First-principles data

The reaction Hf(SCH3)3* + Cl* + CH3SH(g) → Hf(SCH3)4* + HCl(g) at a top Hf atom (originally bonded to 4 O and 3 Cl) on Cl-terminated (-111) surface of monoclinic HfO2 with 9.2 Cl atoms per nm² (simulation cell with a 1.31 nm² cross-section parallel to the surface) was studied in ωB97M-V//r2SCAN+rVV10 (remark: not checked against measurements; includes the strain of a crowded layer; may include a rearrangement of the surface), where its ΔE_rxn for the ligand-uptake step equals 0.68 eV.
Within ωB97M-V//ωB97X-D3(BJ), the gas-phase dissociation BMe(NMe2)2⁺ → BMe(NMe2) + NMe2⁺ (rearranged) (remark: not checked against measurements) is found to have an E_diss at 0 K of 2.93 eV.
The Ge-vacancy pair (Ge_Ga–Vac_N) in wurtzite gallium mononitride (#186) (charge +1, spin 1/2, about C3v symmetry, nucleus: N with 1 Ge at 1.92 Å and 3 Ga at 1.97 Å, 1.92 Å from the atom with the most spin, mean of 3 alike) was studied in PBEsol on HSE06 geometries, where its isotropic part of the nitrogen-14 hyperfine tensor equals 23.4 MHz, its ¹⁴N dipolar HFCC A_dip (A∥ = A_iso + 2A_dip) equals 3.13 MHz, its C_Q(¹⁴N) equals 0.84 MHz and its Voronoi spin population of the atom equals 0.067 electrons.
polar orthorhombic ZrO2 (S.G. 29, Pca21), 3.12% O site vacancies, uncompensated (in its most stable orientation for a coherent match to the (001) plane of the polar polymorph under +2% biaxial strain, Zr32O62 supercell) was studied in HSE06 on r2SCAN+rVV10 geometries (remark: not checked against measurements), where its energy above the polar Pca2_1 film equals -8.3 meV per formula unit.
Be on C's site next to N on C's site in C (Fd-3m) (charge 0, spin 1/2, about Cs symmetry, nucleus: C with 3 C at 1.50 to 1.53 Å and 1 Be at 1.64 Å, 2.7 Å from the atom with the most spin, mean of 2 alike) was studied in HSE06, where its principal ¹³C hyperfine coupling constant of smallest magnitude equals 11.1 MHz, its middle principal component of the carbon-13 HFC tensor (ordered by magnitude) equals 11.7 MHz, its largest-magnitude principal value of the ¹³C hyperfine tensor equals 37.7 MHz and its core polarisation term of the ¹³C isotropic HFCC equals -9.14 MHz.
Within DD-RSH-CAM, C incorporated on the Al sublattice in α-aluminum trifluoride (#167) is found to have a shortest C–F bond length, q = -5 of 1.58 Å and a displacement of C from the lattice site in charge state -5 of 1.88 Å.
A free-standing 0.44 nm diameter [111] nanowire of osmium monosilicide (OsSi) (#221) (wire stoichiometry Os3Si3, 6 atoms in the 1D unit cell, temperature 300 K, axial current flow) was studied in PBEsol on rescaled r2SCAN geometries (remark: not checked against measurements), where its ballistic conductance equals 3.21 G₀, its area-specific ballistic conductance G_bal/A equals 1.66 ×10¹⁵ S/m², its per-area ballistic conductance ratio (G/A)/(G/A)_bulk equals 3.42, its conductivity relative to bulk at the same constant relaxation time equals 1.65 and its ratio of majority-spin to total ballistic conductance equals 47 %.
Within HSE06 (partly with r2SCAN force constants) + T-matrix and Boltzmann transport, B on In's site in ZnInGaO4 (R3m) (ordered model, charge +3, 1 unpaired electron, B relaxed off the site, no free-carrier scattering, 1e20 defects/cm³) (remark: the same calculation in r2SCAN missed its lab check on dopants that give free carriers; the defect's scattering is probably a little low; leaves out scattering by the defect's spin or reorientation; the real, disordered material conducts heat much less well) is found to have a defect contribution to the mean phonon scattering rate at 0.5 THz of 0.20 ns⁻¹, a defect contribution to the mean phonon scattering rate at 1 THz of 3.3 ns⁻¹, a defect contribution to the mean phonon scattering rate at 1.5 THz of 16 ns⁻¹, a defect contribution to the mean phonon scattering rate at 2 THz of 53 ns⁻¹, a defect contribution to the mean phonon scattering rate at 3 THz of 120 ns⁻¹ and a defect contribution to the mean phonon scattering rate at 4 THz of 150 ns⁻¹.